Calculated properties

r2SCAN+SOC run on ZrCd (P4/nmm), (001) surface, 8.9 Å film finished: surface formation energy = 2.3 J m-2
HSEsol run on Al3 In1 N2 P2 (11-20) (No. 156), 5.3 Å film (remark: doubtful: it includes the strain energy of another functional's geometry) finished: surface formation energy = 0.6 J m-2
PET-MAD-S 1.6 (machine-learned potential) run on Bi1 Cs1 F6 Hg1 (11-20) (No. 149), 6.2 Å film finished: surface formation energy = 0.2 J m-2
PBEsol run on Sc3ZnAl2 (P4/mmm), (110) surface, 9.3 Å film finished: surface formation energy = 1.5 J m-2